DFT results

| Compound | Space group | System | Theory | Remark | Result | experiment |
|---|---|---|---|---|---|---|
| Bi1 Co1 O3 | No. 160 | - | PBEsol | - | electronic DOS in a window of about ±0.2 eV centered on the Fermi energy 0.696 states/eV per atom; spin polarisation of the electronic states near the Fermi level -69.25 %; maximum local spin moment 1.208 μB | Bi1 Co1 O3 (tetragonal, P4mm): ordered moment = 2.93 μB (for Co, 300 K) |
| Co2 Fe2 Mn1 Pd1 | No. 99 | - | r2SCAN | - | electronic DOS in a window of about ±0.2 eV centered on the Fermi energy 0.481 states/eV per atom; spin polarisation of the electronic states near the Fermi level -45.58 %; Hill shear modulus 84.32 GPa; aggregate Young's modulus Y (VRH) 217.5 GPa; elastic constant C11 243.9 GPa; elastic constant C12 131.4 GPa | - |
| Mn3Al2Si | Cmmm | on the lattice of Mn3Al2Ge | PBEsol | - | electronic DOS in a window of about ±0.2 eV centered on the Fermi energy 0.563 states/eV per atom; spin polarisation of the electronic states near the Fermi level -41.31 %; maximum local spin moment 2.173 μB; spin-orbit-induced magnetic anisotropy energy (positive for an easy axis) -0.089 meV atom⁻¹; magnetocrystalline anisotropy energy per unit volume (positive values favor an easy axis) -1.125 MJ/m³; orbital moment of the most magnetic element 0.023 μB | - |
| hexagonal MnFeGe | - | +3% uniaxial strain along [1-100] | BEEF-vdW | - | electronic DOS in a window of about ±0.2 eV centered on the Fermi energy 0.708 states/eV per atom; spin polarisation of the electronic states near the Fermi level -10.56 %; maximum local spin moment 2.839 μB | - |
| TaNbN2 | Imm2 | +0.8% biaxial strain in the (001) plane | r2SCAN | - | electronic DOS in a window of about ±0.2 eV centered on the Fermi energy 0.039 states/eV per atom; strain energy 3.177 meV atom⁻¹; direction-averaged in-plane stress σip (positive for tension) 6.096 GPa | - |
| L12 Ag3In | - | +1.2% uniaxial strain along [111] | r2SCAN | - | electronic DOS in a window of about ±0.2 eV centered on the Fermi energy 0.286 states/eV per atom; average Fermi velocity 12.98 10⁵ m/s; strain energy 0.914 meV atom⁻¹; uniaxial stress (tension positive) 1.283 GPa | - |
| Ta1 Ti2 | No. 227 | - | rev-vdW-DF2+SOC | - | electronic DOS in a window of about ±0.2 eV centered on the Fermi energy 1.801 states/eV per atom; maximum local spin moment 0.541 μB; max. abs. orbital moment on a single atom 0.027 μB | - |
| Al2 Cr1 Fe5 | No. 139 | - | r2SCAN | doubtful: it relaxed to a cell whose proportions differ from the given one's by over 8% | electronic DOS in a window of about ±0.2 eV centered on the Fermi energy 0.555 states/eV per atom; spin polarisation of the electronic states near the Fermi level -0.30 %; Hill shear modulus 64.64 GPa; aggregate Young's modulus Y (VRH) 169.9 GPa; elastic constant C11 321.2 GPa; elastic constant C12 34.60 GPa | - |